Computed values

Q: What does ωB97M-V//ωB97X-D3(BJ) give for the gas-phase dissociative electron attachment e⁻ + Al(CH2Ph)Cl2 → Al(CH2Ph)Cl⁻ + Cl (remark: not checked against measurements)?
A: The 0 K thermochemical threshold energy is 3.23 eV.

Q: What does transition-state theory on r²SCAN-D4//PBE0-D3(BJ) give for the gas-phase reaction FeCp2 + HF → FeCpF + CpH (remark: not checked against measurements; the program warned about an electronic state; the products need a change of spin; the barrier from the reactants' complex may be much higher)?
A: The log10(k′/s⁻¹), with k′ the pseudo-first-order rate constant at 100 Pa co-reactant and 200 °C is -11.6, the log10(k′/s⁻¹), with k′ the pseudo-first-order rate constant at 100 Pa co-reactant and 300 °C is -8.8 and the log10(k′/s⁻¹), with k′ the pseudo-first-order rate constant at 100 Pa co-reactant and 400 °C is -6.7.

Task: estimate the r²SCAN on HSE06 geometries result for N on Si's site in β-Si3N4 [P63/m] (charge +2, spin 1/2, about Cs symmetry, nucleus: Si with 4 N at 1.73 to 1.76 Å, 3.34 Å from the atom with the most spin, mean of 2 alike).
Answer: net unpaired spin inside the atomic Voronoi polyhedron 0.000 electrons

Q: What does ωB97X-D3(BJ) give for gaseous SiHFClI⁺ (doublet, cation of: chlorofluoroiodosilane)?
A: The R_Si–H is 1.459 Å, the R_Si–F is 1.562 Å, the R_Si–Cl is 1.986 Å, the R_Si–I is 2.554 Å, the bond angle ∠(Cl–Si–F) is 115 degrees and the bond angle ∠(Cl–Si–H) is 118 degrees.

Task: estimate the rev-vdW-DF2//r²SCAN+rVV10 result for the removal of one surface atom as RuO3(g) on initially bare Ru(10-10), after adsorbing 8.7 O per nm² (0.92 nm² cell) (remark: not checked against measurements; an upper bound; r2SCAN+rVV10's magnetism here may be an artefact).
Answer: energy required for removal at the least strongly held site found, any ligands being taken from the surface 7.79 eV

Q: What does rev-vdW-DF2 with spin-orbit coupling give for AbBcBbA BcCaCcB-stacked bilayer MoSi2N4 with parallel layer orientation (notation starts at the bottom, capitals mark anions, charge added by symmetric dual gating, carriers thermalized at 300 K, structure kept fixed) (remark: not checked against measurements; rough if the carriers fill a light pocket)?
A: The Fermi level measured upward from the valence band edge for a 2D hole concentration of 3×10¹³ cm⁻² is -52 meV, the Fermi level measured upward from the valence band edge for a 2D hole concentration of 1×10¹³ cm⁻² is -3 meV, the Fermi level measured upward from the valence band edge for a 2D hole concentration of 0.3×10¹³ cm⁻² is 36 meV, the Fermi level relative to the conduction band minimum at an electron density of 0.3×10¹³ cm⁻² is -25 meV, the Fermi level relative to the conduction band minimum at an electron density of 1×10¹³ cm⁻² is 7 meV and the Fermi level relative to the conduction band minimum at an electron density of 3×10¹³ cm⁻² is 44 meV.

Task: estimate the r²SCAN ΔSCF on r²SCAN+rVV10 geometries result for a surface Ir atom (bonded to 9 Ir, and to C of the adsorbate; 0.1 Å above the adsorbate-free surface's top heavy atom; one of 2 alike) beside the adsorbed product of the step Ru(EtCp)2 → C14H17Ru* + H* (Ru(EtCp)2 dissociates at a C-H bond of an ethyl's CH3) on bare Ir(111) surface (coverage = 0.98/nm2) (remark: its lab check passed, but had no case like this; the product may have lower forms).
Answer: Ir 4f7/2 XPS peak position on a Fermi-referenced binding-energy scale calibrated with one measured line 60.46 eV, Ir 4f7/2 relative binding energy (substrate line set to zero) -0.35 eV, initial-state contribution to the Ir 4f7/2 core-level shift relative to the substrate peak -0.45 eV and core-hole screening contribution to the Ir 4f7/2 BE shift relative to the substrate signal 0.10 eV

Q: What does GGA-PBEsol give for an ordered alloy with Sn on 1 of 32 Si sites in Si [Fd-3m] (neutral Si31Sn cell of symmetry I-43m)?
A: The average cell edge a reduced to the host unit cell is 5.468 Å.